| compound | case | theory | remark | energy of the molecule beside the bond before it reacts (relative to the free gas and the empty glass) [eV] |
|---|---|---|---|---|
| amorphous SiCN:H with a hydrogen content of 39 at.% (simulation cell Si₃₆N₂₂C₂₈H₅₄) | reaction Si-CH3 + H2O → Si-OH + CH4 of one molecule with one Si-CH3 bond, at one 1.87 Å bond picked for a low transition state, with the attacked Si bonded to 2 N and 2 C, and the leaving C to 3 H and 1 Si at angles of 109°, 110° and 114° to the bond | r²SCAN+rVV10 | not checked against measurements; the glass is a bond-switching model | -0.59 |
| hydrogenated a-SiC containing 42 atom % H (Si₄₀C₄₄H₆₀ supercell) | reaction Si-CH3 + HF → Si-F + CH4 of one molecule with one Si-CH3 bond, at one 1.85 Å bond picked for a low transition state, with the attacked Si bonded to 4 C, and the leaving C to 3 H and 1 Si at angles of 105°, 111° and 116° to the bond | r²SCAN+rVV10 | not checked against measurements; the glass is a bond-switching model | -0.50 |
| amorphous SiO2 with one OH group to six Si (modelled as Si36O75H6) | reaction Si-O + NH3 → Si-NH2 + H-O of one molecule with one Si-O bond, at one 1.61 Å bond picked as typical, with the attacked Si bonded to 4 O, and the leaving O to 2 Si at an angle of 156° to the bond | r²SCAN+rVV10 | not checked against measurements; the glass is a bond-switching model | -0.36 |
| organosilicate glass (SiCOH) with one methyl group to three Si (modelled as Si30C10O55H30) | reaction Si-CH3 + H2 → Si-H + CH4 of one molecule with one Si-CH3 bond, at one 1.83 Å bond picked as typical, with the attacked Si bonded to 3 O and 1 C, and the leaving C to 3 H and 1 Si at angles of 109°, 111° and 113° to the bond | r²SCAN on r²SCAN+rVV10 geometries | not checked against measurements; the glass is a bond-switching model | 0.02 |
| amorphous-phase Ta₂O₅ | reaction Ta-O + H2 → Ta-H + H-O of one molecule with one Ta-O bond, at one 1.92 Å bond picked for a low transition state, with the attacked Ta bonded to 5 O, and the leaving O to 2 Ta at an angle of 132° to the bond | r²SCAN+rVV10 | not checked against measurements; a learned potential made the glass; the search is unsure in glasses with a metal | 0.13 |
| amorphous-phase GeS₂ | reaction Ge-S + H2O → Ge-OH + H-S of one molecule with one Ge-S bond, at one 2.22 Å bond picked as typical, with the attacked Ge bonded to 4 S, and the leaving S to 2 Ge at an angle of 100° to the bond | r²SCAN+rVV10 | not checked against measurements; a learned potential made the glass | -0.31 |
| amorphous Zr2Al2O7 | reaction Al-O + NH3 → Al-NH2 + H-O of one molecule with one Al-O bond, at one 1.78 Å bond picked as typical, with the attacked Al bonded to 5 O, and the leaving O to 2 Al and 1 Zr at angles of 95° and 136° to the bond | r²SCAN+rVV10 | not checked against measurements; a learned potential made the glass; other bonds change too; the search is unsure in glasses with a metal; includes a lasting rearrangement of the glass | 1.62 |
| SiBCN glass (H atomic fraction 8%, model stoichiometry Si₂₈B₂₄N₅₄C₈H₁₀) | reaction B-C + H2 → B-H + H-C of one molecule with one B-C bond, at one 1.72 Å bond picked for a low transition state, with the attacked B bonded to 1 N and 2 C, and the leaving C to 4 B at angles of 87°, 109° and 119° to the bond | PBE0-D3(BJ) on r²SCAN+rVV10 geometries | not checked against measurements; the glass is a bond-switching model; this glass's gap and easiest reactions may be those of defects | -0.18 |